Calculated properties

LAK on r2SCAN geometries predicts that an O atom (bonded to 3 In and 1 Ga; 3.10 Å from the defect) at an O vacancy holding one H (charge +1; as H on metal; the missing O was bonded to 1 In, 1 Ga and 1 Zn; nearest metals Zn at 1.9 Å, In at 2.2 Å, Zn at 2.7 Å, Ga at 2.9 Å and In at 3.2 Å) in InGaZnO4 (amorphous, low density, 5.24 g/cm³) (remark: such values missed their lab check; a learned potential made the glass) has a quadrupole coupling C_Q of ¹⁷O of -3.40 MHz.
LAK on r2SCAN geometries gives an O atom (bonded to 2 In and 2 Zn at 1.95 to 2.26 Å) in amorphous In-Ga-Zn oxide (In:Ga:Zn = 2:1:2) (defect-free, quenched sample 1) (remark: such values missed their lab check; a learned potential made the glass) a quadrupole coupling C_Q of ¹⁷O of -1.46 MHz.
r2SCAN gives an O atom (bonded to 3 In and 1 Zn; 2.91 Å from the defect) at an O vacancy (charge 0; the missing O was bonded to 1 In, 1 Ga and 2 Zn; nearest metals Ga at 1.7 Å, In at 1.9 Å, Zn at 2.4 Å, Zn at 2.9 Å and Zn at 2.9 Å) in amorphous In-Ga-Zn oxide (In:Ga:Zn = 3:1:2) (remark: such values missed their lab check; a learned potential made the glass; includes a lasting rearrangement of the glass) a quadrupole coupling C_Q of ¹⁷O of 2.52 MHz and a field-gradient asymmetry η of 0.51.
HSE06 on r2SCAN geometries predicts that an O atom (bonded to 2 In and 2 Zn; 2.76 Å from the defect) at an O vacancy holding one H (charge -1; as H on metal; the missing O was bonded to 2 In and 2 Zn; nearest metals Zn at 1.5 Å, In at 2.1 Å, In at 2.2 Å, Zn at 2.4 Å and In at 3.4 Å) in amorphous In-Ga-Zn oxide (In:Ga:Zn = 2:1:1) (remark: such values missed their lab check; a learned potential made the glass; it may ionize in a larger cell; metals trap two of the electrons, and in HSE06 such forms are almost never as stable as charge +1) has a quadrupole coupling C_Q of ¹⁷O of -2.14 MHz.
LAK on r2SCAN geometries gives an O atom (bonded to 1 In and 3 Zn; 3.99 Å from the defect) at an O vacancy (charge +2; the missing O was bonded to 1 In, 1 Ga and 1 Zn; nearest metals Ga at 1.9 Å, In at 2.1 Å, Zn at 2.3 Å, Zn at 3.2 Å and Zn at 3.3 Å) in In-Ga-Zn oxide (amorphous, 1:1:4 metal atomic ratio) (remark: such values missed their lab check; a learned potential made the glass; includes a lasting rearrangement of the glass) a quadrupole coupling C_Q of ¹⁷O of 2.93 MHz.
r2SCAN predicts that an O atom (bonded to 1 In, 1 Ga and 1 Zn at 1.81 to 2.11 Å) (the higher in coupling of 2 such) in In-Ga-Zn oxide (amorphous, 1:3:2 metal atomic ratio) (defect-free quenched configuration #7) (remark: such values missed their lab check; a learned potential made the glass) has a quadrupole coupling C_Q of ¹⁷O of 5.99 MHz and a field-gradient asymmetry η of 0.33.
HSE06 on r2SCAN geometries gives an O atom (bonded to 3 In and 1 Zn; 2.64 Å from the defect) at an O vacancy holding one H (charge +1; as H on metal; the missing O was bonded to 4 In and 1 Zn; nearest metals Zn at 1.9 Å, In at 2.4 Å, In at 2.6 Å, In at 2.8 Å and In at 2.8 Å) in amorphous ternary oxide containing indium and zinc in a mole ratio of 5 to 1 (remark: such values missed their lab check; a learned potential made the glass) a quadrupole coupling C_Q of ¹⁷O of -1.95 MHz.
r2SCAN gives an O atom (bonded to 2 In and 1 Zn; 3.41 Å from the defect) at interstitial H (charge -1; as H on metal; nearest metals Zn at 1.6 Å, In at 2.3 Å, In at 2.5 Å, Zn at 2.8 Å and In at 3.1 Å) in amorphous In-Zn oxide (In:Zn = 1:2) (remark: such values missed their lab check; a learned potential made the glass; the structure isn't a minimum in HSE06; usually not the lowest form at this charge; includes a lasting rearrangement of the glass) a quadrupole coupling C_Q of ¹⁷O of 4.58 MHz and a field-gradient asymmetry η of 0.14.
r2SCAN with semicore states gives an O atom (bonded to 1 In, 1 Ga and 2 Zn at 1.89 to 2.33 Å) in In-Ga-Zn oxide (amorphous, 2:2:1 metal atomic ratio) (defect-free quenched configuration #2) (remark: such values missed their lab check; a learned potential made the glass) a quadrupole coupling C_Q of ¹⁷O of 1.82 MHz.
r2SCAN predicts that an O atom (bonded to 4 Zn; 3.45 Å from the defect) at an O vacancy (charge 0; the missing O was bonded to 4 Zn; nearest metals Zn at 1.5 Å, Zn at 1.9 Å, Zn at 2.2 Å, Zn at 2.3 Å and Zn at 3.3 Å) in amorphous ternary oxide containing indium and zinc in a mole ratio of 1 to 3 (remark: such values missed their lab check; a learned potential made the glass; includes a lasting rearrangement of the glass) has a quadrupole coupling C_Q of ¹⁷O of 2.03 MHz and a field-gradient asymmetry η of 0.88.
HSE06 on r2SCAN geometries gives an O atom (bonded to 3 Ga; 2.84 Å from the defect) at an O vacancy holding one H (charge -1; as H on metal; the missing O was bonded to 2 Ga and 1 Zn; nearest metals Ga at 1.3 Å, Ga at 2.0 Å, Zn at 2.1 Å, Ga at 3.1 Å and Ga at 3.3 Å) in amorphous ternary oxide containing gallium and zinc in a mole ratio of 2 to 1 (remark: such values missed their lab check; a learned potential made the glass; metals trap two of the electrons, and in HSE06 such forms are almost never as stable as charge +1) a quadrupole coupling C_Q of ¹⁷O of 6.27 MHz.
r2SCAN predicts that an O atom (bonded to 3 In and 1 Zn; 3.45 Å from the defect) at interstitial H (charge -1; as H on metal; nearest metals In at 1.8 Å, Zn at 1.9 Å, In at 2.3 Å, Ga at 2.5 Å and Zn at 3.4 Å) in amorphous In-Ga-Zn oxide (In:Ga:Zn = 5:1:3) (remark: such values missed their lab check; a learned potential made the glass; usually not the lowest form at this charge; the sign means little, as η is near 1) has a quadrupole coupling C_Q of ¹⁷O of -1.78 MHz and a field-gradient asymmetry η of 1.
r2SCAN predicts that an O atom (bonded to 4 In; 3.55 Å from the defect) at interstitial H (charge +1; as a hydroxyl; nearest metals Ga at 2.4 Å, In at 2.5 Å, Ga at 2.5 Å, In at 2.6 Å and In at 3.3 Å) in amorphous In-Ga oxide (In:Ga = 3:1) (remark: such values missed their lab check; a learned potential made the glass) has a quadrupole coupling C_Q of ¹⁷O of 2.65 MHz and a field-gradient asymmetry η of 0.60.